HSE06 predicts that a Zr dopant on a Hf site (ZrHf) in monoclinic hafnium oxide [#14] (charge -1, spin 1/2, about C1 symmetry, nucleus: O with 3 Hf at 2.12 to 2.24 Å and 1 Zr at 2.25 Å, 2.25 Å from the atom with the most spin) (remark: the sign means little, as η is near 1) has a ¹⁷O quadrupole coupling constant of -0.47 MHz and a η_Q of 0.99.
r2SCAN on HSE06 geometries gives a Zr dopant on a Si site adjacent to the O vacancy (ZrSi–VO) in alpha-quartz silica (charge +1, spin 1/2, about C1 symmetry, nucleus: O with 2 Si at 1.61 Å, 3.77 Å from the atom with the most spin) (remark: this charge is never the stable one) a ¹⁷O quadrupole coupling constant of -4.92 MHz and a local spin population from Voronoi analysis of 0.004 electrons.
r2SCAN on HSE06 geometries predicts that C on O's site next to interstitial H in alpha-Al2O3 [R-3c] (charge 0, spin 1/2, about C1 symmetry, nucleus: O with 4 Al at 1.87 to 1.99 Å, 2.7 Å from the atom with the most spin) has a ¹⁷O quadrupole coupling constant of 2.18 MHz and a local spin population from Voronoi analysis of 0.039 electrons.